DFT results

- AlNb8 in Fmmm: r²SCAN ⟨q_Bader⟩(Nb) 0.01 e, ⟨q_Bader⟩(Al) -0.11 e
- Mg4N2S in Cmcm: r²SCAN elastic stiffness constant C44 83.8 GPa, elastic stiffness constant C55 38.0 GPa, elastic stiffness constant C66 31.6 GPa